formula & symmetry & case & method & workfunction [eV] \\
\hline
tetragonal AlRu$_{2}$Sc$_{3}$(101) surface & P4/mmm & 9.2 Å film & HSE06 & 3.56 \\